DFT results

We ran MACE-MPA-0 (machine-learned potential) on Hf7ZrN8 (space group P-6m2) and found that its formation energy is -1.77 eV/atom.

When orthorhombic In$_{3}$NAs$_{2}$ (space group #44) is calculated with PBE, the formation energy is -0.03 eV/atom.

We ran PET-OMat-S (machine-learned potential) on cubic ordered InSb$_{0.75}$As$_{0.25}$ (space group #215) and found that its formation energy is -0.13 eV/atom.

When orthorhombic HfSnO$_{4}$ (space group #65) is calculated with PBE, the formation energy is -2.54 eV/atom.

When tetragonal GeScGaSe$_{4}$ (space group #119) is calculated with PBE, the formation energy is -0.70 eV/atom.

We ran rSCAN on TiTaIr4 (space group F-43m) (remark: doubtful: it includes the strain energy of another functional's geometry) and found that its formation energy is -0.31 eV/atom.

When monoclinic TiTaGe$_{2}$Si$_{2}$ (space group #5) is calculated with PBE, the formation energy is -0.39 eV/atom.

When trigonal ordered AlSe$_{0.75}$S$_{0.25}$ (space group #156) is calculated with rSCAN (remark: doubtful: it includes the strain energy of another functional's geometry), the formation energy is -0.89 eV/atom.

We ran PBE+U on Ca2GdPt3As3 (space group I41md) and found that its formation energy is -1.07 eV/atom.

When monoclinic FeNiBr$_{4}$ (space group #12) is calculated with vdW-DF-cx (remark: doubtful: it includes the strain energy of another functional's geometry), the formation energy is -0.70 eV/atom.

We ran PBEsol on rhombohedral AlGa$_{3}$SbP$_{3}$ (space group #160) and found that its formation energy is -0.31 eV/atom.

We ran PBE+D3(BJ) on rhombohedral CuInCl$_{4}$ (space group #166) and found that its formation energy is -0.74 eV/atom.

We ran PBE+D3(BJ) on cubic BP (space group #225) and found that its formation energy is 0.53 eV/atom. In experiments on BP (phase not stated), the formation enthalpy is -27.6 kcal/mol (298 K, crystalline, fluorine bomb calorimetry).

We ran SevenNet-l3i5 (machine-learned potential) on cubic RuIr (space group #221) and found that its formation energy is 0.15 eV/atom.

We ran PBEsol on HfZrSiO6 (space group P3m1) and found that its formation energy is -2.93 eV/atom.

We ran PBE on trigonal Mg$_{3}$As$_{2}$ and found that its formation energy is -0.61 eV/atom. As measured, Mg3As2 (phase not stated) has a formation enthalpy of -371.5 kJ/mol, or -0.7701 eV/atom (298 K).

We ran LDA on CdAl2SnO6 (space group P-6m2) and found that its formation energy is -1.81 eV/atom.

We ran rVV10 on trigonal Pt$_{2}$Si$_{3}$C$_{3}$Sn$_{2}$ (space group #156) and found that its formation energy is 0.10 eV/atom.

We ran SCAN on monoclinic InAlO$_{3}$ (space group #8) (remark: doubtful: it includes the strain energy of another functional's geometry) and found that its formation energy is -2.46 eV/atom.

When monoclinic MgNiO$_{2}$ (space group #12) is calculated with PBE (remark: doubtful), the formation energy is -1.67 eV/atom.

We ran rev-vdW-DF2 on tetragonal CaSnCdO$_{3}$ (space group #99) and found that its formation energy is -1.69 eV/atom.

When tetragonal ZrRuPdSi$_{2}$ (space group #119) is calculated with PET-OMat-S (machine-learned potential), the formation energy is -0.77 eV/atom.

We ran PBE on orthorhombic LaCrSn$_{4}$ (space group #51) and found that its formation energy is -0.20 eV/atom.

We ran PBEsol on orthorhombic RuCoIrSi$_{6}$ (space group #44) and found that its formation energy is -0.46 eV/atom.

When BaNiO3-type BaTiS$_{3}$ is calculated with MS2 (remark: doubtful: it includes the strain energy of another functional's geometry), the formation energy is -1.85 eV/atom.

We ran PBEsol on BaLi4La (space group F-43m) and found that its formation energy is 0.11 eV/atom.

When hexagonal NbSi$_{2}$ (space group #191) is calculated with PBEsol, the formation energy is -0.19 eV/atom. In the lab, NbSi2 (P6222) shows a formation enthalpy of -134.2 kJ/mol.

We ran PBE on hexagonal YAlO$_{3}$ (remark: doubtful: it includes the strain energy of another functional's geometry) and found that its formation energy is -3.22 eV/atom. In the lab, YAlO3 (perovskite, Pnma) shows a formation enthalpy of -1813.4 kJ/mol (298 K).

We ran PBEsol on orthorhombic RbKAl$_{2}$H$_{8}$ (space group #65) and found that its formation energy is -0.18 eV/atom.

We ran LDA on cubic Li$_{2}$CdPb (space group #225) and found that its formation energy is -0.33 eV/atom.

When rhombohedral LaSr$_{4}$ (space group #166) is calculated with PBEsol, the formation energy is 0.09 eV/atom.

We ran rSCAN on stannite Cu$_{2}$ZnSiS$_{4}$ (remark: doubtful: it includes the strain energy of another functional's geometry) and found that its formation energy is -0.68 eV/atom.